First-principles data

Calculations on the etch step SOCl2(g) → Cl (on 1 Ni) + SOCl (on 2 Ni and 1 O), with the surface's Ni-O parted (SOCl2 breaking its S-Cl bond) on bare NiO(100) (1.38 nm² cell) with rev-vdW-DF2//r2SCAN+rVV10 (remark: not checked against measurements; no Hubbard U; other bonds change too) yield an overall reaction energy of the same dissociative step from non-interacting reactants to the most stable final state found (which may not be bonded as written) of -1.73 eV.